triclinic CuMnO2 [P-1] (+2.4% biaxial strain in the (100) plane) was studied in TPSS, where its net magnetization equals 0.00 μB/atom.
Within PET-OMat-S (machine-learned potential), trigonal Ga2NP [P3m1] (P3m1 order with 25% unlike pairs) is found to have an atomic volume of 16.1 Å³ per atom.
monoclinic Pt7Ni [P2/m] (+2% biaxial strain in the (001) plane) was studied in GGA-PBEsol, where its longest Ni–neighbour distance in the first coordination sphere equals 2.799 angstrom and its (001) out-of-plane strain equals -2.028 %.
KNaGeF6 [F-43m] was studied in GGA-PBE, where its isotropic shear modulus μ (Hill approximation) equals 16.71 GPa, its E_Hill equals 42.84 GPa, its C11 equals 61.74 GPa, its C12 equals 18.19 GPa and its C44 equals 13.98 GPa.
tetragonal RuCuNi [I4mm] was studied in PET-OMat-S (machine-learned potential), where its isotropic shear modulus μ (Hill approximation) equals 80.64 GPa, its E_Hill equals 212.8 GPa, its C11 equals 298.2 GPa, its C12 equals 140.8 GPa, its C13 equals 168.2 GPa and its C33 equals 228.1 GPa.
Within r2SCAN meta-GGA, monoclinic SnSi4C2Ge3 [Cm] (-1% biaxial strain in the (001) plane) is found to have a unit-cell edge length a of 12.10 angstrom, a b-axis length of 3.623 angstrom, a c lattice constant of 9.004 angstrom, a crystallographic density D_x of 4.546 g/cm^3, an average nearest-neighbor distance of 2.074 angstrom and a min. Si–1NN distance of 1.882 angstrom.
trigonal GeSi7C8 [P3m1] (-0.75% uniaxial strain along [0001]) was studied in GFN1-xTB (tight binding), where its direction-averaged hole mass m_h (harmonic mean) equals 0.891 m₀, its strain-induced change in total energy equals 0.848 meV atom⁻¹ and its uniaxial stress (tension positive) equals -3.167 GPa.
Within GLLB-SC, zinc blende AlAs [F-43m] (-0.75% biaxial strain in the (001) plane) is found to have a calculated direct gap E_g,dir of 3.130 eV. Experiment gives unstrained AlAs (F-43m) a smallest direct gap of 3.02 eV.
Within HSE06 hybrid DFT, monoclinic HfPtS4 [P2/m] is found to have a calculated VBM–CBM gap of 1.34 eV.
Within GGA-PBE, CoTiAl2 [P4/mmm] is found to have an E_form of -0.49 eV/atom.
Within r2SCAN+rVV10, rhombohedral PbSiCSn [R3m] (on the lattice of GeSiCSn) is found to have an average nearest-neighbor distance of 2.171 angstrom and an average distance from the Pb site to its first coordination shell of 2.717 angstrom.
Sr2Zn3O5 [Immm] (at 4 GPa) was studied in GGA-PBE, where its atomic volume equals 13.0 Å³ per atom.
hexagonal PbMgSe2 [P-6m2] was studied in r2SCAN+rVV10, where its E_form equals -0.76 eV/atom.
Within PET-OMat-S (machine-learned potential), orthorhombic NiCu2Al5 [Pmm2] is found to have a softest optical mode frequency at q = 0 (negative if unstable) of 69.19 1/cm.
orthorhombic HfWTi2O8 [Cmm2] was studied in SCAN, where its net magnetization equals 0.17 μB/atom.
trigonal ZrMoN2 [P-3m1] (+3% biaxial strain in the (11-20) plane) was studied in SevenNet-l3i5 (machine-learned potential), where its strain-induced change in total energy equals 25.64 meV atom⁻¹ and its ⟨σ_∥⟩ (tension positive) equals 12.57 GPa.